Relaxed structures from a DFT study of BH2 adsorbed on Ru(0001) precovered with 1.3 hfac per nm²

They can include metastable forms and reference structures, such as a clean host or a free molecule. Learned potentials proposed many of the starting structures, and made any amorphous part.

A slab (BC10F12H4O4Ru100), relaxed in rev-vdW-DF2 with the first 50 atoms held:
131
Lattice="13.5531 0 0 -6.7765 11.7373 0 0 0 25" pbc="T T F"
Ru 0 1.565 6
Ru 2.711 1.565 6
Ru 5.421 1.565 6
Ru 8.132 1.565 6
Ru 10.842 1.565 6
Ru -1.355 3.912 6
Ru 1.355 3.912 6
Ru 4.066 3.912 6
Ru 6.777 3.912 6
Ru 9.487 3.912 6
Ru -2.711 6.26 6
Ru 0 6.26 6
Ru 2.711 6.26 6
Ru 5.421 6.26 6
Ru 8.132 6.26 6
Ru -4.066 8.607 6
Ru -1.355 8.607 6
Ru 1.355 8.607 6
Ru 4.066 8.607 6
Ru 6.776 8.607 6
Ru -5.421 10.955 6
Ru -2.711 10.955 6
Ru 0 10.955 6
Ru 2.711 10.955 6
Ru 5.421 10.955 6
Ru 1.355 0.782 8.138
Ru 4.066 0.782 8.138
Ru 6.777 0.782 8.138
Ru 9.487 0.782 8.138
Ru 12.198 0.782 8.138
Ru 0 3.13 8.138
Ru 2.711 3.13 8.138
Ru 5.421 3.13 8.138
Ru 8.132 3.13 8.138
Ru 10.843 3.13 8.138
Ru -1.355 5.477 8.138
Ru 1.355 5.477 8.138
Ru 4.066 5.477 8.138
Ru 6.777 5.477 8.138
Ru 9.487 5.477 8.138
Ru -2.711 7.825 8.138
Ru 0 7.825 8.138
Ru 2.711 7.825 8.138
Ru 5.421 7.825 8.138
Ru 8.132 7.825 8.138
Ru -4.066 10.172 8.138
Ru -1.355 10.172 8.138
Ru 1.355 10.172 8.138
Ru 4.066 10.172 8.138
Ru 6.777 10.172 8.138
Ru 8.151 6.261 10.239
Ru -4.075 8.608 10.248
Ru 0.004 1.575 10.283
Ru 2.717 1.56 10.277
Ru 5.415 1.565 10.276
Ru 8.149 1.577 10.278
Ru 10.847 1.57 10.276
Ru -1.337 3.911 10.292
Ru 1.352 3.912 10.253
Ru 4.063 3.919 10.285
Ru 6.771 3.904 10.258
Ru 9.5 3.928 10.251
Ru -2.699 6.266 10.285
Ru 0.002 6.269 10.286
Ru 2.719 6.265 10.293
Ru 5.427 6.257 10.281
Ru -1.352 8.62 10.272
Ru 1.364 8.603 10.288
Ru 4.065 8.612 10.284
Ru 6.772 8.61 10.268
Ru -2.704 10.947 10.268
Ru -5.43 10.957 10.276
Ru 0.004 10.958 10.294
Ru 2.723 10.958 10.284
Ru 5.422 10.951 10.272
Ru 4.066 0.724 12.342
Ru 1.323 0.753 12.329
Ru 9.526 0.775 12.34
Ru 12.205 0.786 12.34
Ru 6.801 0.852 12.337
Ru 10.862 3.139 12.337
Ru -1.381 5.467 12.331
Ru 9.518 5.491 12.318
Ru 2.73 7.844 12.34
Ru 8.108 7.816 12.309
Ru 5.42 7.852 12.335
Ru 1.411 10.196 12.324
Ru 4.079 10.173 12.343
Ru 6.763 10.166 12.334
Ru -0.094 3.077 12.408
Ru 2.747 3.071 12.362
Ru 5.381 3.098 12.449
Ru 8.176 3.148 12.372
Ru 4.125 5.462 12.363
Ru 6.807 5.5 12.354
Ru 1.361 5.564 12.381
Ru -2.755 7.797 12.382
Ru 0.002 7.872 12.363
Ru -4.131 10.149 12.384
Ru -1.294 10.209 12.461
B 1.375 3.932 13.664
O 6.377 2.031 14.114
O 4.975 4.518 14.124
O -0.818 8.847 14.093
O -2.232 11.3 14.091
H 2.36 3.244 14.178
H 1.297 5.139 14.178
C -2.054 8.254 14.338
C -3.36 10.527 14.341
C 7.493 2.802 14.378
C 6.216 5.086 14.361
C -3.253 9.077 14.441
C 7.4 4.246 14.467
F 2.101 0.681 15.036
F 8.816 0.893 15.011
H 8.253 4.724 14.955
F -1.078 6.167 15.036
F 5.244 7.183 15.028
H -4.085 8.601 14.963
C 8.425 2.148 15.394
C 6.145 6.218 15.381
C -1.957 7.151 15.39
C -4.262 11.166 15.395
F 7.345 6.833 15.546
F 9.551 2.873 15.593
F -3.155 6.551 15.609
F -5.374 10.431 15.625
F 7.81 2.007 16.588
F 5.757 5.758 16.591
F -1.526 7.644 16.571
F -3.608 11.301 16.569

A slab (BC10F12H4O4Ru100), relaxed in rev-vdW-DF2 with the first 50 atoms held:
131
Lattice="13.5531 0 0 -6.7765 11.7373 0 0 0 25" pbc="T T F"
Ru 0 1.565 6
Ru 2.711 1.565 6
Ru 5.421 1.565 6
Ru 8.132 1.565 6
Ru 10.842 1.565 6
Ru -1.355 3.912 6
Ru 1.355 3.912 6
Ru 4.066 3.912 6
Ru 6.777 3.912 6
Ru 9.487 3.912 6
Ru -2.711 6.26 6
Ru 0 6.26 6
Ru 2.711 6.26 6
Ru 5.421 6.26 6
Ru 8.132 6.26 6
Ru -4.066 8.607 6
Ru -1.355 8.607 6
Ru 1.355 8.607 6
Ru 4.066 8.607 6
Ru 6.776 8.607 6
Ru -5.421 10.955 6
Ru -2.711 10.955 6
Ru 0 10.955 6
Ru 2.711 10.955 6
Ru 5.421 10.955 6
Ru 1.355 0.782 8.138
Ru 4.066 0.782 8.138
Ru 6.777 0.782 8.138
Ru 9.487 0.782 8.138
Ru 12.198 0.782 8.138
Ru 0 3.13 8.138
Ru 2.711 3.13 8.138
Ru 5.421 3.13 8.138
Ru 8.132 3.13 8.138
Ru 10.843 3.13 8.138
Ru -1.355 5.477 8.138
Ru 1.355 5.477 8.138
Ru 4.066 5.477 8.138
Ru 6.777 5.477 8.138
Ru 9.487 5.477 8.138
Ru -2.711 7.825 8.138
Ru 0 7.825 8.138
Ru 2.711 7.825 8.138
Ru 5.421 7.825 8.138
Ru 8.132 7.825 8.138
Ru -4.066 10.172 8.138
Ru -1.355 10.172 8.138
Ru 1.355 10.172 8.138
Ru 4.066 10.172 8.138
Ru 6.777 10.172 8.138
Ru 1.362 3.91 10.245
Ru 8.123 6.258 10.246
Ru 0.009 1.567 10.296
Ru 2.704 1.568 10.296
Ru 5.419 1.562 10.265
Ru 8.14 1.576 10.254
Ru 10.847 1.556 10.28
Ru -1.356 3.918 10.289
Ru 4.073 3.909 10.277
Ru 6.773 3.906 10.267
Ru 9.496 3.911 10.268
Ru -0.002 6.23 10.286
Ru 2.709 6.24 10.274
Ru -2.712 6.272 10.272
Ru 5.419 6.266 10.271
Ru -4.07 8.603 10.267
Ru -1.365 8.617 10.283
Ru 1.366 8.607 10.276
Ru 4.08 8.613 10.281
Ru 6.778 8.611 10.271
Ru -5.418 10.956 10.281
Ru -2.716 10.95 10.284
Ru 0.016 10.958 10.265
Ru 2.71 10.952 10.272
Ru 5.416 10.952 10.29
Ru 1.369 0.719 12.334
Ru 4.062 0.777 12.333
Ru 12.225 0.783 12.34
Ru 5.448 3.133 12.329
Ru 10.832 3.107 12.332
Ru 8.125 3.171 12.323
Ru 4.107 5.497 12.328
Ru 6.743 5.456 12.318
Ru 0.057 7.778 12.307
Ru 2.725 7.755 12.324
Ru 5.421 7.808 12.334
Ru -1.275 10.203 12.335
Ru 6.744 10.181 12.331
Ru 6.772 0.842 12.377
Ru 9.506 0.841 12.416
Ru -0.063 3.094 12.382
Ru 2.791 3.083 12.392
Ru 9.451 5.444 12.378
Ru -1.401 5.53 12.355
Ru 1.367 5.553 12.398
Ru 8.073 7.814 12.396
Ru -2.641 7.852 12.449
Ru 1.362 10.092 12.446
Ru 4.06 10.14 12.367
Ru -4.027 10.161 12.355
B 1.366 3.871 13.674
O -2.187 6.547 14.094
O -3.571 8.983 14.074
O 2.765 10.312 14.06
O -0.047 10.359 14.086
H 2.458 3.349 14.19
H 0.269 3.385 14.194
C -3.426 5.956 14.335
C -4.712 8.233 14.337
C 0.069 11.726 14.331
C 8.928 6.784 14.434
C 2.688 11.67 14.356
C 8.171 0.59 14.455
F 4.548 0.178 15.018
H 8.188 1.541 14.993
H 8.1 6.311 14.965
F 7.556 10.148 15.033
F 11.769 0.117 15.052
F 11.232 4.006 15.156
C 10.47 0.293 15.449
C 5.838 0.453 15.381
C 10.241 4.895 15.423
C 7.957 8.893 15.394
F 5.914 1.787 15.604
F 9.085 4.198 15.579
F 6.836 8.173 15.637
F 10.348 1.572 15.851
F 3.517 11.237 16.529
F -3.02 5.458 16.619
F -4.929 9.024 16.562
F -0.732 11.565 16.561

A slab (BC10F12H4O4Ru100), relaxed in rev-vdW-DF2 with the first 50 atoms held:
131
Lattice="13.5531 0 0 -6.7765 11.7373 0 0 0 25" pbc="T T F"
Ru 0 1.565 6
Ru 2.711 1.565 6
Ru 5.421 1.565 6
Ru 8.132 1.565 6
Ru 10.842 1.565 6
Ru -1.355 3.912 6
Ru 1.355 3.912 6
Ru 4.066 3.912 6
Ru 6.777 3.912 6
Ru 9.487 3.912 6
Ru -2.711 6.26 6
Ru 0 6.26 6
Ru 2.711 6.26 6
Ru 5.421 6.26 6
Ru 8.132 6.26 6
Ru -4.066 8.607 6
Ru -1.355 8.607 6
Ru 1.355 8.607 6
Ru 4.066 8.607 6
Ru 6.776 8.607 6
Ru -5.421 10.955 6
Ru -2.711 10.955 6
Ru 0 10.955 6
Ru 2.711 10.955 6
Ru 5.421 10.955 6
Ru 1.355 0.782 8.138
Ru 4.066 0.782 8.138
Ru 6.777 0.782 8.138
Ru 9.487 0.782 8.138
Ru 12.198 0.782 8.138
Ru 0 3.13 8.138
Ru 2.711 3.13 8.138
Ru 5.421 3.13 8.138
Ru 8.132 3.13 8.138
Ru 10.843 3.13 8.138
Ru -1.355 5.477 8.138
Ru 1.355 5.477 8.138
Ru 4.066 5.477 8.138
Ru 6.777 5.477 8.138
Ru 9.487 5.477 8.138
Ru -2.711 7.825 8.138
Ru 0 7.825 8.138
Ru 2.711 7.825 8.138
Ru 5.421 7.825 8.138
Ru 8.132 7.825 8.138
Ru -4.066 10.172 8.138
Ru -1.355 10.172 8.138
Ru 1.355 10.172 8.138
Ru 4.066 10.172 8.138
Ru 6.777 10.172 8.138
Ru 2.717 1.556 10.243
Ru 9.489 3.91 10.245
Ru 1.356 8.611 10.245
Ru 0.003 1.57 10.266
Ru 5.419 1.573 10.273
Ru 8.127 1.567 10.264
Ru 10.844 1.552 10.277
Ru -1.352 3.914 10.272
Ru 1.351 3.9 10.268
Ru 4.067 3.906 10.281
Ru 6.777 3.924 10.27
Ru -2.72 6.269 10.267
Ru 0.003 6.256 10.284
Ru 2.684 6.273 10.282
Ru 5.422 6.268 10.291
Ru 8.119 6.258 10.266
Ru -4.079 8.611 10.283
Ru -1.355 8.614 10.29
Ru 4.047 8.621 10.275
Ru 6.78 8.602 10.288
Ru -0.003 10.947 10.292
Ru -5.426 10.956 10.269
Ru -2.715 10.951 10.274
Ru 2.71 10.96 10.279
Ru 5.418 10.96 10.281
Ru 4.099 0.775 12.317
Ru 6.764 0.779 12.328
Ru 9.495 0.794 12.33
Ru 10.823 3.134 12.3
Ru -1.405 5.491 12.316
Ru 4.023 5.52 12.324
Ru -2.718 7.847 12.333
Ru 5.346 7.87 12.331
Ru 6.771 10.146 12.332
Ru -4.068 10.169 12.33
Ru -1.411 10.201 12.332
Ru 4.101 10.215 12.33
Ru 1.401 0.736 12.385
Ru 12.183 0.8 12.369
Ru 2.754 3.107 12.384
Ru 8.176 3.09 12.386
Ru 5.432 3.156 12.361
Ru 1.323 5.411 12.35
Ru 9.536 5.463 12.394
Ru -0.083 7.795 12.384
Ru 2.768 7.791 12.392
Ru 8.099 7.822 12.37
Ru 1.348 10.257 12.392
Ru -0.067 3.183 12.468
Ru 6.697 5.525 12.468
B 1.312 8.627 13.675
O -0.536 1.795 14.077
O 0.866 4.248 14.1
O 6.24 4.168 14.08
O 7.641 6.615 14.084
H 0.333 7.922 14.19
H 1.423 9.827 14.193
C 0.698 1.201 14.334
C 2.003 3.477 14.345
C 7.474 3.572 14.335
C 8.776 5.849 14.342
C 1.894 2.027 14.441
C 8.672 4.399 14.439
H 2.725 1.548 14.964
H 9.5 3.922 14.967
F 3.423 5.324 14.977
F 6.487 10.855 15.032
F 6.455 1.521 15.076
F -3.489 7.755 15.055
C 0.591 0.102 15.389
C 7.366 2.485 15.402
C 2.899 4.128 15.398
C 9.668 6.494 15.401
F 8.55 1.862 15.61
F -2.764 5.771 15.625
F -4.994 11.242 15.621
F 3.936 3.337 15.741
F 2.196 4.401 16.52
F 0.146 0.604 16.563
F 6.966 3.007 16.584
F 9.01 6.61 16.576

A slab (BC10F12H4O4Ru100), relaxed in rev-vdW-DF2 with the first 50 atoms held:
131
Lattice="13.5531 0 0 -6.7765 11.7373 0 0 0 25" pbc="T T F"
Ru 0 1.565 6
Ru 2.711 1.565 6
Ru 5.421 1.565 6
Ru 8.132 1.565 6
Ru 10.842 1.565 6
Ru -1.355 3.912 6
Ru 1.355 3.912 6
Ru 4.066 3.912 6
Ru 6.777 3.912 6
Ru 9.487 3.912 6
Ru -2.711 6.26 6
Ru 0 6.26 6
Ru 2.711 6.26 6
Ru 5.421 6.26 6
Ru 8.132 6.26 6
Ru -4.066 8.607 6
Ru -1.355 8.607 6
Ru 1.355 8.607 6
Ru 4.066 8.607 6
Ru 6.776 8.607 6
Ru -5.421 10.955 6
Ru -2.711 10.955 6
Ru 0 10.955 6
Ru 2.711 10.955 6
Ru 5.421 10.955 6
Ru 1.355 0.782 8.138
Ru 4.066 0.782 8.138
Ru 6.777 0.782 8.138
Ru 9.487 0.782 8.138
Ru 12.198 0.782 8.138
Ru 0 3.13 8.138
Ru 2.711 3.13 8.138
Ru 5.421 3.13 8.138
Ru 8.132 3.13 8.138
Ru 10.843 3.13 8.138
Ru -1.355 5.477 8.138
Ru 1.355 5.477 8.138
Ru 4.066 5.477 8.138
Ru 6.777 5.477 8.138
Ru 9.487 5.477 8.138
Ru -2.711 7.825 8.138
Ru 0 7.825 8.138
Ru 2.711 7.825 8.138
Ru 5.421 7.825 8.138
Ru 8.132 7.825 8.138
Ru -4.066 10.172 8.138
Ru -1.355 10.172 8.138
Ru 1.355 10.172 8.138
Ru 4.066 10.172 8.138
Ru 6.777 10.172 8.138
Ru 2.697 1.575 10.25
Ru 9.482 3.89 10.249
Ru -2.717 10.937 10.242
Ru 0.012 1.564 10.284
Ru 5.438 1.567 10.257
Ru 8.14 1.553 10.278
Ru 10.848 1.561 10.287
Ru -1.361 3.907 10.284
Ru 1.345 3.908 10.273
Ru 4.07 3.909 10.269
Ru 6.778 3.898 10.265
Ru -2.708 6.248 10.28
Ru 0.002 6.253 10.289
Ru 2.698 6.27 10.278
Ru 5.425 6.255 10.28
Ru 8.13 6.266 10.259
Ru -4.061 8.593 10.281
Ru -1.351 8.6 10.296
Ru 1.362 8.595 10.256
Ru 4.051 8.612 10.27
Ru 6.768 8.607 10.279
Ru -5.418 10.959 10.282
Ru -0.002 10.953 10.29
Ru 2.719 10.956 10.277
Ru 5.421 10.962 10.282
Ru 4.103 0.778 12.287
Ru 6.789 0.788 12.334
Ru 9.511 0.789 12.34
Ru 12.178 0.802 12.339
Ru -0.012 3.143 12.333
Ru 8.136 3.086 12.319
Ru 10.844 3.115 12.337
Ru 2.755 3.184 12.345
Ru -1.33 5.44 12.344
Ru 1.361 5.435 12.332
Ru 4.041 5.515 12.336
Ru -4.065 10.203 12.345
Ru -1.379 10.199 12.324
Ru 4.09 10.198 12.324
Ru 6.737 10.207 12.329
Ru 5.364 3.109 12.38
Ru 9.498 5.435 12.361
Ru 6.781 5.45 12.361
Ru -2.756 7.803 12.37
Ru -0.075 7.781 12.388
Ru 2.795 7.785 12.395
Ru 5.445 7.826 12.369
Ru 8.119 7.862 12.406
Ru 1.349 10.255 12.386
Ru 1.362 0.798 12.495
B 1.323 8.624 13.67
O 3.982 2.817 14.066
O -4.011 7.535 14.108
O 6.691 7.544 14.113
H 0.348 7.934 14.201
H 1.424 9.831 14.184
C 3.793 1.425 14.28
O -4.321 10.434 14.32
C 6.807 6.193 14.371
C 9.426 6.184 14.362
C 2.34 1.141 14.496
C 8.112 5.563 14.457
C -5.012 11.569 14.511
H 8.11 4.586 14.946
F 4.481 5.838 14.928
F 6.568 10.288 14.903
H 1.785 1.923 15.027
F -1.827 5.989 15.04
F 6.036 1.327 15.125
C 4.74 0.966 15.388
C -3.115 5.695 15.395
C 5.775 5.704 15.385
C -6.228 11.329 15.399
F -0.27 0.661 15.512
F 10.371 4.355 15.581
F -2.045 11.367 15.567
F 5.946 4.407 15.707
F 5.841 6.43 16.521
F 4.418 1.539 16.576
F -3.326 6.286 16.591
F -5.852 10.966 16.639
